Within r²SCAN+rVV10, against HSE06's band edges, In_Sn in orthorhombic RhSnCl₅ [P2₁2₁2₁] (remark: relaxed again to a b axis 7% shorter than its try's) is found to have a donor level below the CBM of 1.56 eV, an acceptor energy level EA measured from the top of the valence band of 1.67 eV, a depth of the defect's deepest level from the nearer band edge of 1.56 eV, an acceptor-related emission peak energy of 1.48 eV and a classical barrier for nonradiative carrier capture of 2.01 eV.

Within r²SCAN, against HSE06's band edges, K_Ra in tetragonal Ra₂MgH₂S₂ [I4/mmm] is found to have a donor level below the CBM of 1.84 eV, an acceptor energy level EA measured from the top of the valence band of 1.76 eV and a depth of the defect's deepest level from the nearer band edge of 1.76 eV.

Interstitial F in BeGeN2 [Pna21] was studied in r²SCAN, against HSE06's band edges, where its donor level below the CBM equals 3.54 eV, its acceptor energy level EA measured from the top of the valence band equals 1.89 eV and its depth of the defect's deepest level from the nearer band edge equals 1.89 eV.

Within r²SCAN, against HSE06's band edges, Hᵢ in rhombohedral B₇AsP₆ [R3m] is found to have a donor level below the CBM of 0.89 eV, a depth of the defect's deepest level from the nearer band edge of 0.48 eV, an acceptor energy level EA measured from the top of the valence band of 0.48 eV and an E_f(H_i⁺, EF = E_VBM) of 2.83 eV.

In_Sn in triclinic Mg₂HgSn₃I₁₂ [P1̄] was studied in r²SCAN+rVV10, against HSE06's band edges (remark: relaxed again to a c axis 9% shorter than its try's), where its donor level below the CBM equals 0.76 eV, its acceptor energy level EA measured from the top of the valence band equals 1.11 eV and its depth of the defect's deepest level from the nearer band edge equals 0.76 eV.

Interstitial H in ZnBe3Te4 [P63mc] was studied in r²SCAN+rVV10, against HSE06's band edges, where its donor level below the CBM equals 1.85 eV, its acceptor energy level EA measured from the top of the valence band equals 0.63 eV, its depth of the defect's deepest level from the nearer band edge equals 0.63 eV and its E_f(H_i⁺, EF = E_VBM) equals 1.58 eV.

Within r²SCAN+rVV10, against HSE06's band edges, N_O in leiteite (zinc metaarsenite) is found to have a donor level below the CBM of 4.51 eV, an acceptor energy level EA measured from the top of the valence band of 2.14 eV and a depth of the deepest nitrogen defect level of 2.14 eV.

Within r²SCAN, against HSE06's band edges, Clᵢ in orthorhombic RaSi₅PN₉ [Pmn2₁] is found to have a donor level below the CBM of 2.01 eV, a depth of the defect's deepest level from the nearer band edge of 2.01 eV and an acceptor energy level EA measured from the top of the valence band of 2.70 eV.